[r2SCAN+rVV10] α-cristobalite SiO2(101) with 4.9 single silanols per nm², reaction O-SiH2I* + OH → O-SiHI* + H2O (hydrogen abstraction by a radical; following O-H* + SiH2I2 → O-SiH2I* + HI; the grafted Si is bonded to one O of the surface), 1.63 nm² cell (remark: the saddle may be that of another motion): ZPE correction to the activation energy relative to the adsorbed state = -0.04 eV, zero-point energy correction to the transition-state energy relative to the separated reactants = 0.03 eV
[r2SCAN+rVV10] α-AlF3(01-12) at its sixfold site, ligand transfer F* + SnCl4 → Cl* + SnFCl3, which hands Cl to a top Al atom (originally bonded to 6 F), 1.92 nm² cell (remark: the saddle may be that of another motion): ZPE correction to the activation energy from the adsorbed state = -0.04 eV, zero-point energy correction to the transition-state energy, relative to the separated reactants = 0.01 eV
[r2SCAN+rVV10] otherwise hydrogen-terminated Ge(001) 2x1 surface, reaction GeH2* → Ge* + H2(g) (elimination from an adsorbed fragment; the group's H leaves with one of its own H atoms) bridging neighbouring atoms of two dimers in one row (Ge and Ge), 2.56 nm² slab cell: ΔE_ZPE of activation = -0.12 eV, zero-point correction to ΔE_rxn, to the separated products = -0.12 eV
[r2SCAN+rVV10] F-terminated m-HfO2(-111) (18.3 F nm⁻²), ligand transfer F* + SiCl(CH3)3 → Cl* + SiF(CH3)3, which hands Cl to a top Hf atom (originally bonded to 5 F and 3 O), lateral cell area of 1.31 nm² (remark: the starting site has a lower form; the surface is metastable, as it has a lower form): ZPE correction to the activation energy from the adsorbed state = 0.01 eV, zero-point energy correction to the transition-state energy, relative to the separated reactants = 0.05 eV, zero-point energy contribution to the adsorption energy prior to reaction = 0.04 eV
[r2SCAN+rVV10] amorphous Si2N2O with surface concentrations [NH2] = 1.7 nm⁻², [OH] = 3.4 nm⁻² and [NH] = 3.4 nm⁻², etch step (*N)(*O)2SiF + H2O(g) → (*N)(*O)SiF(OH) + *OH (H2O breaking the Si-O back bond), at the reacting Si, whose initial neighbours F, O, O and N sit at 1.59, 1.62, 1.62 and 1.70 Å, with cleavage of the 1.62 Å bond, lateral cell area 1.18 nm² (remark: one patch of a glass that a learned potential made; one site of one small amorphous model; the surface is metastable, as it has a lower form): zero-point energy correction to the barrier relative to the adsorbed reactant = -0.11 eV, ZPE correction to the transition-state energy relative to the separated reactants = 0.00 eV, zero-point contribution to the adsorption energy of the reactant = 0.11 eV
[r2SCAN+rVV10] otherwise clean InAs(110), reaction PH2* → PH* + H* (decomposition of an adsorbed fragment; the group's H moves to a surface As atom that is three or more bonds from its site) at two bonded surface atoms (In-PH2 and As-H), 1.57 nm² cell (remark: the surface rearranged as it relaxed): ΔE_ZPE of activation = -0.06 eV
[r2SCAN+rVV10] Si(100)-(2×1), with one H on each dimer atom, reaction Si-H* + PO(OMe)3 → Si-PO(OMe)2* + MeOH (ligand exchange on a hydrogen-ended surface), 1.18 nm² cell: ZPE correction to the activation energy relative to the adsorbed state = -0.02 eV, zero-point energy correction to the transition-state energy relative to the separated reactants = -0.01 eV, zero-point vibrational energy (ZPVE) correction to the adsorption energy prior to reaction = 0.01 eV, change in zero-point energy from isolated reactants to isolated products = 0.01 eV
[r2SCAN+rVV10] hydroxylated MgO(111), with 13.1 bridging OH per nm², reaction O-H* + ZnEt2 → O-ZnEt* + C2H6 (first ligand exchange), periodic cell with a 0.91 nm² cross section: ZPE correction to the activation energy relative to the adsorbed state = -0.13 eV, zero-point energy correction to the transition-state energy relative to the separated reactants = -0.12 eV, zero-point vibrational energy (ZPVE) correction to the adsorption energy prior to reaction = 0.01 eV, change in zero-point energy from isolated reactants to isolated products = 0.01 eV
[r2SCAN+rVV10] bare Co(0001), reaction SiCl4 → SiCl3* + Cl* (dissociative adsorption), 0.84 nm² cell: ZPE correction to the activation barrier, relative to the adsorbed state = -0.03 eV, zero-point energy correction to the transition-state energy relative to the separated reactants = -0.03 eV, ZPE contribution to the adsorption energy of the precursor state before reaction = 0.00 eV
[r2SCAN+rVV10] bare (110) surface of rutile GeO2, etch step SOCl2(g) → Cl (on 1 Ge) + SOCl (on 1 Ge and 1 O) (SOCl2 breaking its S-Cl bond), periodic slab with a lateral area of 1.07 nm² (remark: sensitive to the slab's thickness): zero-point energy correction to the barrier relative to the adsorbed reactant = -0.02 eV, ZPE correction to the transition-state energy relative to the separated reactants = 0.02 eV, zero-point contribution to the adsorption energy of the reactant = 0.04 eV, zero-point term in the energy of reaction, referenced to the separated reactants = 0.05 eV
[r2SCAN+rVV10] otherwise unpassivated GaP(110) surface, reaction C2H5* → H* + C2H4(g) (β-hydride elimination; the group's β H atom goes to a surface P atom that is bonded to its site) at two bonded surface atoms (Ga-C2H5 and bare P), 1.25 nm² slab cell: ΔE_ZPE of activation = -0.18 eV, zero-point correction to ΔE_rxn, to the separated products = -0.15 eV
[r2SCAN+rVV10] Si0.5Ge0.5(100) (2×1) reconstruction with one F on each atom of the dimers, etch step F2(g) → F (on a further Ge) + F (on a further Si), with the surface's Ge-Si parted (the first reaction of F2 near the Si-Ge back bond of (*Ge)SiF3; once the site has reacted with 2 F2), near the site: one Ge atom starts bonded to Si at 2.36, Ge at 2.43, Ge at 2.44, Ge at 2.45 Å, 1.22 nm² cell (remark: one random arrangement of the alloy; the saddle may be that of another motion): ZPE correction to the activation energy from the adsorbed state = -0.01 eV, zero-point energy correction to the transition-state energy, relative to the separated reactants = 0.01 eV
[r2SCAN+rVV10] Ti(0001) bearing 3.4 terrace F per nm², etch step *TiF + *F → TiF2(g) (the Ti is an adatom, and takes F from the terrace), lateral cell area of 1.19 nm² (remark: r2SCAN+rVV10's magnetism here may be an artefact): ZPE correction to Ea = -0.02 eV
[r2SCAN+rVV10] hydroxylated monoclinic ZrO2(001), with 7.5 bridging OH per nm², etch step *Zr + *OH + HF(g) + NH3(g) → *Zr-F + H2O(g) + NH3(g) (HF turning OH into H2O, with NH3 as the proton's relay), 1.07 nm² cell (remark: the saddle covers only a later part of the step): zero-point correction to the activation barrier (from the start of the path) = -0.11 eV, ZPE correction to the transition-state energy relative to the separated reactants = 0.13 eV
[r2SCAN+rVV10] β-Si3N4(0001) surface terminated with 6.0 F and 6.0 NH per nm², etch step (*N)2(*NH)SiF + Cl(g) → (*N)2SiClF + *NH• (Cl• breaking the Si-N back bond (to *NH), from the Si side), lateral cell area of 1.50 nm² (remark: the gas has taken charge in one state, which semilocal DFT tends to put too low; the saddle covers only a later part of the step; the saddle may be that of another motion): ZPE correction to the activation energy from the adsorbed state = -0.06 eV
[r2SCAN+rVV10] hydroxylated α-Al2O3(0001) surface with 15.3 nm⁻² of bridging OH, reaction O-H* + (O)2Si(OEt)2* → (O)3Si(OEt)* + EtOH (later ligand exchange; following O-H* + Si(OEt)4 → O-Si(OEt)3* + EtOH and then O-H* + O-Si(OEt)3* → (O)2Si(OEt)2* + EtOH; the grafted Si is bonded to two O of the surface), periodic cell with a 1.37 nm² cross section: ZPE correction to Ea = -0.13 eV, zero-point vibrational energy correction to the reaction energy with the products separated = -0.08 eV
[r2SCAN+rVV10] clean (0001) surface of Ru, reaction Ru(EtCp)2 → Ru(EtCp)* + EtCp* (dissociative adsorption), 1.01 nm² slab cell (remark: crowded by its periodic images; the saddle covers only a later part of the step): zero-point vibrational energy correction to Ea, relative to an intermediate = -0.03 eV, zero-point energy correction to the transition-state energy relative to the separated reactants = -0.14 eV
[r2SCAN+rVV10] clean (100) surface of TiN, reaction CoCp(CO)2 → Co(C5H5)(CO)* + CO* (dissociative adsorption), 1.16 nm² slab cell (remark: its electronic state is in doubt): ZPE correction to the activation barrier, relative to the adsorbed state = -0.03 eV, ZPE contribution to the adsorption energy of the precursor state before reaction = -0.02 eV
[r2SCAN+rVV10] otherwise hydrogen-terminated Ge(001) 2x1 surface, reaction SiHCl3(g) → SiHCl2* + Cl* (dissociative adsorption; SiHCl2 goes to the Ge atom and Cl to the Ga atom) at the two atoms of one dimer (bare Ge and bare Ga), 2.56 nm² slab cell: ZPE correction to the activation barrier, relative to the adsorbed state = -0.03 eV, zero-point energy correction to the transition-state energy relative to the separated reactants = -0.01 eV, ZPE contribution to the adsorption energy of the precursor state before reaction = 0.01 eV, change in the product's energy relative to the separated reactants on including ZPE = -0.01 eV
[r2SCAN+rVV10] RuAl(110) with 4.0 F per nm² on the terrace, etch step *RuF + *F → RuF2(g) (the Ru is an adatom, and takes F from the terrace), lateral cell area of 1.00 nm² (remark: r2SCAN+rVV10's magnetism here may be an artefact): ZPE correction to Ea = -0.03 eV
[r2SCAN+rVV10] clean GaAs(001)-c(4×4)α surface, reaction CCl4(g) → CCl3* + Cl* (dissociative adsorption; CCl3 goes to the As atom and Cl to the Ga atom) at the two atoms of one dimer (bare Ga and bare As), central member of a block of dimers, supercell area 1.28 nm²: ZPE correction to the activation barrier, relative to the adsorbed state = -0.03 eV, zero-point energy correction to the transition-state energy relative to the separated reactants = -0.01 eV, ZPE contribution to the adsorption energy of the precursor state before reaction = 0.01 eV, change in the product's energy relative to the separated reactants on including ZPE = 0.01 eV
[r2SCAN+rVV10] Ta(110) bearing 7.3 terrace F per nm², etch step *TaO + *F → TaOF(g) (the Ta is an adatom, and takes F from the terrace), lateral cell area of 1.23 nm²: ZPE correction to Ea = -0.03 eV, ZPVE correction to the reaction energy to the isolated products = -0.04 eV
[r2SCAN+rVV10] otherwise chlorine-terminated Ge(001) 2x1 surface, reaction Cl* + H* → HCl(g) (recombinative desorption) at the two atoms of one dimer (Ge-Cl and Sn-H), 2.56 nm² slab cell: ΔE_ZPE of activation = -0.08 eV, zero-point correction to ΔE_rxn, to the separated products = -0.04 eV
[r2SCAN+rVV10] (100) facet of LiF, ligand transfer F* + Al(NMe2)3 → NMe2* + AlF(NMe2)2, which hands NMe2 to a top Li atom (originally bonded to 5 F), lateral cell area of 1.18 nm² (remark: the saddle may be that of another motion): ZPE correction to the activation energy from the adsorbed state = 0.00 eV, zero-point energy correction to the transition-state energy, relative to the separated reactants = 0.01 eV
[r2SCAN+rVV10] adsorbate-free InP(110), etch step HF(g) → F (on 1 In) + H (on 1 P) (HF splitting its H-F bond, starting over In and P), periodic slab with a lateral area of 1.47 nm²: zero-point energy correction to the barrier relative to the adsorbed reactant = -0.12 eV, ZPE correction to the transition-state energy relative to the separated reactants = -0.08 eV, zero-point contribution to the adsorption energy of the reactant = 0.04 eV, zero-point term in the energy of reaction, referenced to the separated reactants = 0.01 eV
[r2SCAN+rVV10] In2O3(111) (bixbyite, Ia-3, fluorinated surface, 3.4 F/nm²), ligand transfer F* + SnCl4 → Cl* + SnFCl3, which hands Cl to a top In atom (originally bonded to 3 O and 3 F), lateral cell area of 1.78 nm² (remark: the reagent may bind far more strongly at the surface's O): ZPE correction to the activation energy from the adsorbed state = -0.01 eV, zero-point energy contribution to the adsorption energy prior to reaction = 0.05 eV
[r2SCAN+rVV10] clean Au(111) slab, etch step HCl(g) → Cl (on 3 Au) + H (on 1 Au) (HCl breaking its H-Cl bond), lateral cell area of 1.16 nm²: ZPE correction to the activation energy from the adsorbed state = -0.05 eV, zero-point energy correction to the transition-state energy, relative to the separated reactants = -0.03 eV, zero-point energy contribution to the adsorption energy prior to reaction = 0.01 eV, zero-point correction to ΔEr, infinitely separated reactants to product = -0.01 eV
[r2SCAN+rVV10] zinc-blende ZnS(110) with 1 ML H2S relative to surface Zn, 1/3 ML of it dissociated into SH and H, reaction S-H* + Si2Cl6 → S-Si(SiCl3)Cl2* + HCl (first ligand exchange; SiCl3 = trichlorosilyl), 1.22 nm² slab cell (remark: the reference surface relaxed to a lower form): ZPE correction to the activation barrier, relative to the adsorbed state = 0.00 eV, zero-point energy correction to the transition-state energy relative to the separated reactants = 0.02 eV, ZPE contribution to the adsorption energy of the precursor state before reaction = 0.01 eV, zero-point vibrational energy (ZPVE) correction to the reaction energy between separated reactants and separated products = -0.05 eV
[r2SCAN+rVV10] bare tetragonal W2N(001), of the β-Mo2N type, etch step *NH + HCl(g) → Cl (on 2 W) + *NH-H (HCl splitting its H-Cl bond; once the site has reacted with 1 HCl), lateral cell area of 1.46 nm² (remark: its electronic state is in doubt; the reference surface relaxed to a lower form; the saddle covers only a later part of the step; the surface is metastable, as it has a lower form): change in activation energy on including zero-point energy, with the barrier taken from the path's initial configuration = -0.03 eV
[r2SCAN+rVV10] adsorbate-free GaSb(110), etch step CH3F(g) → CH3 (on 1 Sb) + F (on 1 Ga) (CH3F breaking its C-F bond), periodic slab with a lateral area of 1.58 nm²: zero-point energy correction to the barrier relative to the adsorbed reactant = -0.05 eV, ZPE correction to the transition-state energy relative to the separated reactants = -0.02 eV, zero-point contribution to the adsorption energy of the reactant = 0.03 eV, zero-point term in the energy of reaction, referenced to the separated reactants = -0.03 eV
[r2SCAN+rVV10] fluorinated β-Ga2O3 (010) surface with an F coverage of 11.6 nm⁻², ligand transfer F* + CH3OH → OCH3* + HF, which hands OCH3 to a top Ga atom (originally bonded to 3 F and 2 O), lateral cell area of 1.37 nm² (remark: the surface is metastable, as it has a lower form): ZPE correction to the activation energy from the adsorbed state = -0.07 eV, zero-point energy correction to the transition-state energy, relative to the separated reactants = 0.03 eV, zero-point energy contribution to the adsorption energy prior to reaction = 0.1 eV, zero-point vibrational energy correction to the overall reaction energy, separated reactants to separated products = -0.05 eV
[r2SCAN+rVV10] (NH2 + H)/GaN(10-10) at a coverage of one NH2 on each surface Ga and one H on each surface N, reaction N-H* + GaCl3 → N-GaCl2* + HCl (first ligand exchange), periodic cell with a 0.99 nm² cross section: ZPE correction to the activation energy relative to the adsorbed state = 0.00 eV, zero-point energy correction to the transition-state energy relative to the separated reactants = 0.02 eV, zero-point vibrational energy (ZPVE) correction to the adsorption energy prior to reaction = 0.02 eV, change in zero-point energy from isolated reactants to isolated products = -0.12 eV